Formula; System; Theory; Remark; Formation energy with the Fermi level at midgap [eV]
celsian-type BaAl2Ge2O8; terbium-for-barium substitution (TbBa), at the chemical potential limit most favorable to the defect; r²SCAN with HSE06 band edges; -; 1.51
monoclinic La2Ti2O7; titanium-on-lanthanum antisite (TiLa), 2a position (0.35, 0.54, 0.89), optimal growth conditions for forming this defect; r²SCAN with HSE06 band edges; further charges may be stable; 0.03